{"formula": "RbK4CuSb2", "sg": "R-3m", "xc": "HSE06", "computed smallest direct gap [eV]": 1.631, "Voigt–Reuss–Hill shear modulus [GPa]": 5.28, "Hill-averaged Young's modulus [GPa]": 14.51, "elastic stiffness constant C33 [GPa]": 39.97, "elastic stiffness constant C44 [GPa]": 1.29, "Poisson's ratio νH in the Hill approximation": 0.374}
{"formula": "SrP2PtO6", "sg": "R-3", "case": "with the lattice vectors of SrB2PtO6", "xc": "HSE06", "computed smallest direct gap [eV]": 2.789, "median photon energy hν for optical transitions [eV]": 8.212}
{"formula": "GaAl5P4N2", "sg": "Cm", "xc": "rSCAN", "computed smallest direct gap [eV]": 0.652}
{"formula": "Mg3SnSeTe3", "sg": "R3m", "xc": "r2SCAN0+SOC", "computed smallest direct gap [eV]": 2.231}
{"formula": "Cd2ZnSSe2", "sg": "Cmc2_1", "xc": "HSE06", "computed smallest direct gap [eV]": 2.000}
{"formula": "Cs2UO2Cl4", "sg": "C2/m", "case": "+1.5% (010) biaxial strain", "xc": "HSE06", "computed smallest direct gap [eV]": 4.228}
{"formula": "InGaB2As4", "sg": "Cm", "xc": "LDA (VWN)", "remark": "doubtful: the gap is so narrow that the bands may be crossed or inverted", "computed smallest direct gap [eV]": 0.103}
{"formula": "B2 BaSe", "xc": "HSE06", "computed smallest direct gap [eV]": 2.309, "hole conductivity effective mass (directional harmonic mean) [m0]": 0.374, "experimental value": "BaSe (phase not stated): smallest direct gap = 3.66 eV (2 K, at X)"}
{"formula": "BeGePSb", "sg": "Cc", "xc": "LDA", "computed smallest direct gap [eV]": 0.621}
{"formula": "RbGeBiI6", "sg": "P312", "xc": "MS0", "computed smallest direct gap [eV]": 2.691}
{"formula": "SiSe3", "sg": "P2_1/m", "xc": "HSE06", "remark": "doubtful", "computed smallest direct gap [eV]": 0.995}
{"formula": "LaCdGeI", "sg": "R-3m", "case": "with the lattice vectors of LaZnGeI", "xc": "HSE06+D3(BJ)", "computed smallest direct gap [eV]": 1.188}